Simulation summary

Calculations on interfacial Ru in the Rh(111)/bcc-Ta(110) coincidence-lattice supercell (one solute atom per 0.75 nm², with Ta strained -0.4% and -2.4% to fit a 6:5 surface-cell match at 19.5° rotation) with DFT-PBEsol (remark: the same calculation in r2SCAN missed its lab check; an idealized interface, with no sites tried inside the Ta; the conductor would break within itself first) yield a Rice-Wang change in the work of separation per solute atom (negative if embrittling) (solute on the Ta fracture surface) of 0.09 eV.
Calculations on Zn_Si near the a-SiO$_{2}$/a-InGaZnO$_{4}$ interface (d = 5.7 Å from interface 2 into a-SiO$_{2}$, local coordination 4 × O) with DFT-HSE06 (remark: one site in one model; a metastable level; involves a charge at which the stack's own anions bond to each other; this method missed its lab check; includes rebonding) yield a vertical level above valence band of amorphous InGaZnO4 (charge -1 to 0) of 0.38 eV, a relaxation energy after the vertical transition (charge -1 to 0) of 1.67 eV and a mass-weighted displacement ΔQ between the charge states (0/-1) of 7.4 amu^½ Å.